PET-OMAD-S (machine-learned potential) predicts that Ba2LaO6Ta [R-3] (+3% (0001) biaxial strain) has a lowest optical-branch frequency at the BZ center (negative for an imaginary mode) of 79.70 cm⁻¹.

GFN1-xTB (tight binding) gives As2Ga5P2Sb [R3m] a lowest optical-branch frequency at the BZ center (negative for an imaginary mode) of 24.47 cm⁻¹.